First-principles data

Within LAK on r²SCAN geometries, a Zn atom (bonded to 4 O at 1.94 to 2.08 Å) in amorphous InGaZnO<sub>4</sub> with a low mass density of 5.24 g cm⁻³ (pristine structure from quench run 8) (remark: such values missed their lab check; a learned potential made the glass) is found to have a ⁶⁷Zn quadrupole coupling C_Q (eQV_zz/h) of 21.2 MHz.